Computed values

I4/mmm TiH2(112) on C2/m Ga2O3(100) / r2SCAN+rVV10 / shortest nearest-neighbor distance across the interface 2.01 angstrom / interfacial dipole shift -0.69 eV